PBEsol ΔSCF on r²SCAN+rVV10 geometries run on hydroxylated β-Ga2O3(010), with 5.8 terminal OH and 5.8 bridging OH per nm², surface Ga atom (bonded to 5 O, and to O of the adsorbate; 1.7 Å below the adsorbate-free surface's top heavy atom) beside the adsorbed product of the step O-ZnEt* + H2O → O-Zn(OH)* + C2H6 (earlier: ZnEt2 binds at O-H and loses Et as C2H6), coverage 0.73 per nm² (remark: its lab check passed, but had no case like this; its calibration, in a metal, may not carry over; the product may have lower forms) finished: Ga 2p3/2 binding energy (referenced to the vacuum level of the adsorbate-free surface, calibrated to one measured line) = 1122.33 eV